Computed values

With GGA-PBE, we obtain for NaCuAl2O4 (space group P-6m2) a ΔH_f of -2.13 eV atom⁻¹.
Calculations on Cs2HgCl4 (space group P21) (biaxial ε_∥ = +1.6%, (010) plane) with GGA-PBEsol yield a computed E_g^dir of 2.877 eV.